{"formula": "CaRbSbCl₆", "sg": "P312", "xc": "HSE06", "calculated band gap [eV]": 4.5}
{"formula": "HgCd₃S₂Te₂", "sg": "P3m1", "case": "-1% uniaxial strain parallel to [0001]", "xc": "r2SCAN", "lattice constant a [angstrom]": 4.411, "c [angstrom]": 14.28, "theoretical density [g/cm³]": 5.914, "average nearest-neighbour interatomic distance [angstrom]": 2.626, "shortest Cd–neighbor distance in the first coordination shell [angstrom]": 2.538, "distance from Cd to its farthest first-shell neighbor [angstrom]": 2.840}